Calculated properties

PBEsol predicts that Cu2CdSiS2Te2 (C2) has an energy at which optical absorption first reaches 10 per micrometre of 1.817 eV, a spectral reflectance at 589 nm of 35.52 %, a real refractive index (589 nm) of 3.748, an optical extinction coefficient at a wavelength of 589 nm of 0.841, a real refractive index (193 nm) of 1.773 and an optical extinction coefficient at a wavelength of 193 nm of 2.083.
PBEsol predicts that NbFe6Ir (P4/mmm) has a crystallographic density Dx of 10.52 g/cm3, an average nearest-neighbor distance of 2.511 Å, a unit-cell edge length a of 4.085 Å, a cell length c of 5.869 Å and an avg. NN distance at the Nb site (8 neighbors) of 2.522 Å.